Simulation summary

1. intermediate in the aqueous oxidation of the Ge-Ge bond of GeH-Ge at a corner of a ten-atom cage cut from germanium and capped with H, as on a (111) face (a cluster model of germanium) by HO2⁻, 3 further explicit waters, etchant at 1 mol/L, multistep oxidation; at this point: with the bond whole: ωB97M-V/SMD//B3LYP-D4 Wiberg bond index of the Ge–Ge bond to the leaving group 0.72, IAO charge on the central Ge atom -0.05 e, IAO charge on the leaving Ge 0.43 e